Simulation summary

formula	symmetry	system	theory	remark	total spin magnetic moment of the cell [μB]	maximum local spin moment [μB]
Zn3S2Se	No. 36	indium dopant on a zinc site (site 3 of 3), 8.33% In doping	r²SCAN	doubtful	0.331	0.089
beta-Mn3Al9Si	-	molybdenum dopant on a manganese site, sublattice concentration 1/6	r²SCAN+rVV10	-	8.988	2.103